Calculated properties

Task: estimate the PBE0+D3(BJ) result for InGa3SeS3 (P3m1).
Answer: theoretical widest band gap in the vicinity of the Fermi level 2.725 eV and theoretical electronic gap between occupied and empty levels 2.725 eV

Task: estimate the DFT-PBE result for Ni(001) surface (Fm-3m) (5.3 Å thin film).
Answer: spin polarization ratio near the Fermi energy -79.51 % and largest atomic spin magnetic moment 0.783 μ_B